| compound | space group | case | method | remark | result |
|---|---|---|---|---|---|
| c-Si | - | C-O pair (C(i)–O(i)), charge 0, Cs symmetry, atom: the defect's C, with 3 Si as neighbours | DFT-r2SCAN | - | maximum eigenvalue of the atom's 3×3 on-site Hessian block (all other atoms frozen) 48.8 eV/Å²; on-site force constant along the intermediate principal axis (all other atoms fixed) 25.3 eV/Å²; smallest eigenvalue of the on-site force-constant matrix with all other atoms held fixed 2.49 eV/Å² |
| monoclinic HfO2 | No. 14 | C-Ti pair (C(O)–Ti(Hf)), charge +4, at a 3-fold site of O, C1 symmetry, atom: the defect's C, with 2 O and 2 Hf as neighbours | DFT-r2SCAN | - | maximum eigenvalue of the atom's 3×3 on-site Hessian block (all other atoms frozen) 53.8 eV/Å²; on-site force constant along the intermediate principal axis (all other atoms fixed) 41.5 eV/Å²; smallest eigenvalue of the on-site force-constant matrix with all other atoms held fixed 11.9 eV/Å² |
| β-Si3N4 | - | C-Hf pair (C(Si)–Hf(Si)), charge -3, C1 symmetry, atom: the defect's C, with 2 N and 1 Si as neighbours | DFT-r2SCAN | the defect has a further local mode, which wasn't calculated | maximum eigenvalue of the atom's 3×3 on-site Hessian block (all other atoms frozen) 48.1 eV/Å²; on-site force constant along the intermediate principal axis (all other atoms fixed) 39.3 eV/Å²; smallest eigenvalue of the on-site force-constant matrix with all other atoms held fixed 8.90 eV/Å² |
| 4H-SiC | No. 186 | O-O pair (O(C)–O(i)), 4H polytype, charge +2, Cs symmetry, atom: the defect's O nearest to C, with 1 C and 1 Si as neighbours | DFT-r2SCAN | - | maximum eigenvalue of the atom's 3×3 on-site Hessian block (all other atoms frozen) 58.9 eV/Å²; on-site force constant along the intermediate principal axis (all other atoms fixed) 17.1 eV/Å²; smallest eigenvalue of the on-site force-constant matrix with all other atoms held fixed 4.83 eV/Å² |
| α-quartz SiO2 | - | B-C pair (B(Si)–C(Si)), charge 0, C1 symmetry, atom: the defect's C, with 3 O as neighbours | DFT-r2SCAN | - | maximum eigenvalue of the atom's 3×3 on-site Hessian block (all other atoms frozen) 94.9 eV/Å²; on-site force constant along the intermediate principal axis (all other atoms fixed) 50.3 eV/Å²; smallest eigenvalue of the on-site force-constant matrix with all other atoms held fixed 21.2 eV/Å² |
| cubic Y2O3 | - | N on the O site (N(O)), charge -1, C1 symmetry, atom: the defect's N, with 4 Y as neighbours | DFT-r2SCAN | - | maximum eigenvalue of the atom's 3×3 on-site Hessian block (all other atoms frozen) 18.7 eV/Å²; on-site force constant along the intermediate principal axis (all other atoms fixed) 12.4 eV/Å²; smallest eigenvalue of the on-site force-constant matrix with all other atoms held fixed 10.7 eV/Å² |
| β-Ga2O3 | - | C-N pair (C(O)–N(O)), charge -1, at a 3-fold site of O, C1 but nearly Cs symmetry, atom: the defect's C, with 1 N and 3 Ga as neighbours | DFT-r2SCAN | - | maximum eigenvalue of the atom's 3×3 on-site Hessian block (all other atoms frozen) 27.3 eV/Å²; on-site force constant along the intermediate principal axis (all other atoms fixed) 25.0 eV/Å²; smallest eigenvalue of the on-site force-constant matrix with all other atoms held fixed 21.3 eV/Å² |
| Ge-I | - | H-H pair (H(i)–H(i)), at the measured lattice, charge 0, Cs symmetry, atom: the other of the defect's two H, with 1 H as neighbours | DFT-r2SCAN | the cell may be too small | maximum eigenvalue of the atom's 3×3 on-site Hessian block (all other atoms frozen) 31.2 eV/Å²; on-site force constant along the intermediate principal axis (all other atoms fixed) 1.19 eV/Å²; smallest eigenvalue of the on-site force-constant matrix with all other atoms held fixed 0.73 eV/Å²; ΔZPE (H − D, harmonic approximation) 56 meV |
| zinc-blende ZnS | No. 216 | Na-H pair (Na(Zn)–H(i)), charge 0, C3v symmetry, atom: the defect's Na, with 6 S, 1 H and 3 Zn as neighbours | DFT-r2SCAN | - | maximum eigenvalue of the atom's 3×3 on-site Hessian block (all other atoms frozen) 6.56 eV/Å²; on-site force constant along the intermediate principal axis (all other atoms fixed) 6.53 eV/Å²; smallest eigenvalue of the on-site force-constant matrix with all other atoms held fixed 2.24 eV/Å² |
| alpha-Al2O3 | - | C-La pair (C(O)–La(Al)), charge 0, C1 symmetry, atom: the defect's C, with 1 O, 3 Al and 1 La as neighbours | DFT-r2SCAN | - | maximum eigenvalue of the atom's 3×3 on-site Hessian block (all other atoms frozen) 36.0 eV/Å²; on-site force constant along the intermediate principal axis (all other atoms fixed) 26.1 eV/Å²; smallest eigenvalue of the on-site force-constant matrix with all other atoms held fixed 16.7 eV/Å² |
| zircon-type HfSiO4 | - | Si-on-Hf antisite (Si(Hf)), charge -2, C1 symmetry, atom: the defect's Si, with 3 O as neighbours | DFT-r2SCAN | - | maximum eigenvalue of the atom's 3×3 on-site Hessian block (all other atoms frozen) 10.8 eV/Å²; on-site force constant along the intermediate principal axis (all other atoms fixed) 9.09 eV/Å²; smallest eigenvalue of the on-site force-constant matrix with all other atoms held fixed 7.04 eV/Å² |